Computed values

crystal & symmetry & system & method & absorption onset (α = 1 μm⁻¹) [eV] \\
\hline
Na2AuAs & Cmcm & gap: G0W0, wavelength: 589, thickness: 100 & r²SCAN with independent particles and G0W0's gap, where absorption reaches 1 per μm & 1.23 \\